crystal & case & functional & remark & ECN of cation layer 7 from the higher-vacuum-level face & ECN of cation layer 8 from the higher-vacuum-level face & ECN of cation layer 9 from the higher-vacuum-level face & ECN of cation layer 10 from the higher-vacuum-level face \\
\hline
freestanding rutile-type TiO$_{2}$ (P42/mnm) nanosheet with (001) faces and a thickness of 10 cation layers & 2×2 cell, with 2 × (3 O replaced by 2 N) on each face per 84 Å² cell & r2SCAN+rVV10 & not checked against measurements & 5.5 & 5.6 & 4.5 & 3.9 \\